Calculations on PN₂Br₅ [P1] with rev-vdW-DF2 (remark: doubtful) yield an electron effective mass of 1.43 m_e.
Calculations on UNi₂Ge₂ [I4/mmm] ((100) biaxial strain, ε = +1%) with hybrid DFT (HSE06) yield a density of states within about 0.4 eV of the Fermi level of 0.409 states/eV per atom and a largest spin moment on one atom of 2.095 μB.